Simulation summary

trigonal SrTa<sub>2</sub>O<sub>6</sub> (P-31m, no. 162), (11-20) surface plane, film 10.6 angstroms in thickness; HSEsol+SOC; E<sub>vac</sub> − E<sub>CBM</sub> 2.9 eV
In4GaAs4Sb (Imm2), (100) surface, 8.6 Å film; DFT-PBEsol; E<sub>vac</sub> − E<sub>CBM</sub> 4.1 eV
trigonal Cd<sub>3</sub>HgTe<sub>4</sub> (P3m1, no. 156), (11-20) surface plane, film 9.2 angstroms in thickness; DFT-HSE06; E<sub>vac</sub> − E<sub>CBM</sub> 3.7 eV
trigonal RaAs<sub>2</sub>O<sub>6</sub> (P-31m, no. 162), (10-11) surface plane, film 3.5 angstroms in thickness; DFT-r2SCAN; E<sub>vac</sub> − E<sub>CBM</sub> 2.5 eV